1. the gas-phase dissociative electron attachment e⁻ + AsMe2(NEt2) → AsMe2 + NEt2⁻: B2GP-PLYP-D3(BJ)//ωB97X-D3(BJ) (remark: not checked against measurements) 0 K thermochemical threshold energy 1.72 eV